Simulation summary

1. Ti3IrAgIn3 (space group P-6): vdW-DF-cx (remark: doubtful: the average over energy may be far from the value at the Fermi level itself, and can even change the other way) electronic density of states near the Fermi level (within about 0.2 eV) 0.820 states/eV per atom
2. In<sub>3</sub>NPAs (space group No. 156): LDA electronic density of states near the Fermi level (within about 0.2 eV) 0.121 states/eV per atom
3. TaV<sub>5</sub>C<sub>3</sub> (space group No. 146): WC (remark: doubtful: the average over energy may be far from the value at the Fermi level itself, and can even change the other way) electronic density of states near the Fermi level (within about 0.2 eV) 0.420 states/eV per atom
4. V<sub>3</sub>B<sub>4</sub> (space group No. 71): MVS electronic density of states near the Fermi level (within about 0.2 eV) 0.387 states/eV per atom